DFT results

r²SCAN+rVV10 gives the reaction CuCl(PMe3)* + PMe3(g) → CuCl(PMe3)2* at a top Cu atom (originally bonded to 1 O) on clean Cu$_{2}$O(111) (in-plane supercell area: 1.24 nm2) (remark: not checked against measurements; a state may be metastable; its electronic state is in doubt) an energy of reaction for ligand uptake of -1.53 eV.
RPBE//r²SCAN+rVV10 gives the reaction CuCl2* + PMe3(g) → CuCl2(PMe3)* at a top Cu atom (originally bonded to 3 O) on bare CuO(111) (1.39 nm² cell) (remark: not checked against measurements; a state may be metastable; its electronic state is in doubt; r2SCAN+rVV10 distorts this crystal's cell) an energy of reaction for ligand uptake of -0.21 eV.
ωB97M-V//r²SCAN+rVV10 predicts that the reaction Cu* + dmpe(g) → Cu(dmpe)* (dmpe = 1,2-bis(dimethylphosphino)ethane) at a top Cu atom (originally bonded to 3 Cl) on CuCl (110) (in-plane supercell area: 1.60 nm2) (remark: not checked against measurements; the whole slab distorted, so it may not be the real surface) has an energy of reaction for ligand uptake of -2.60 eV.
rev-vdW-DF2//r²SCAN+rVV10 predicts that the reaction Pb* + F* + HNMe2(g) → Pb(NMe2)* + HF(g) at a top Pb atom (originally bonded to 7 F) on β-PbF$_{2}$(111) surface (in-plane supercell area: 1.35 nm2) (remark: not checked against measurements; may include a rearrangement of the surface) has an energy of reaction for ligand uptake of 1.73 eV.
rev-vdW-DF2//r²SCAN+rVV10 predicts that the reaction ZrH3* + F* + H2(g) → ZrH4* + HF(g) at a top Zr atom (originally bonded to 6 F) on β-ZrF$_{4}$(-111) surface (in-plane supercell area: 1.80 nm2) (remark: not checked against measurements) has an energy of reaction for ligand uptake of 1.38 eV.
HSE06-D3(BJ)//r²SCAN+rVV10 predicts that the reaction Mn(OiPr)* + Cl* + iPrOH(g) → Mn(OiPr)2* + HCl(g) at a top Mn atom (originally bonded to 5 Cl) on MnCl2(10-14) (1.58 nm² cell) (remark: not checked against measurements) has an energy of reaction for ligand uptake of 0.57 eV.
RPBE//r²SCAN+rVV10 gives the reaction Al* + F* + Zn(C2H5)2(g) → Al(C2H5)* + ZnF(C2H5)(g) at a top Al atom (originally bonded to 3 N and 3 F) on AlN(0001), with three F for every four top Al atoms (1.33 nm² cell) (remark: not checked against measurements; the polar slab has an unscreened field) an energy of reaction for ligand uptake of 0.92 eV.
ωB97M-V//r²SCAN+rVV10 predicts that the reaction Si(CH3COO)2* + CH3COOH(g) → Si(CH3COO)3* + H* (on O) at a top Si atom (originally bonded to 4 O) on amorphous SiO2 with 1.4 free OH per nm² (1.45 nm² cell) (remark: not checked against measurements; a state may be metastable; another Si also takes a fifth neighbour, which the equation doesn't show; one patch of a glass that a learned potential made; the site is in a strained three-membered ring; the surface is metastable, as it has a lower form) has an energy of reaction for ligand uptake of -0.90 eV.